Simulation summary

amorphous 10:1:1 indium-gallium-zinc oxide, O atom (bonded to 2 In and 1 Zn at 1.91 to 2.11 Å), defect-free, melt-quenched sample 5 | HSE06 on r2SCAN geometries (remark: such values missed their lab check; a learned potential made the glass) | quadrupole coupling C_Q of ¹⁷O: 4.46 MHz
clean RuAl(110) surface, surface Ru atom (bonded to H, 6 Al and 4 Ru; level with the adsorbate-free surface's top heavy atom) beside intact adsorbed dicobalt hexacarbonyl tert-butylacetylene, adsorbed at a surface density of 1.00 × 10¹⁴ per cm² | r2SCAN ΔSCF on r2SCAN+rVV10 geometries (remark: its lab check passed, but had no case like this; partly dissociated, with a bond stretched by over 18%; its calibration, in a metal, may not carry over; at best metastable, as a reacted form is lower) | core-level Ru 3d5/2 binding energy (from the Fermi level, calibrated to one measured line): 278.58 eV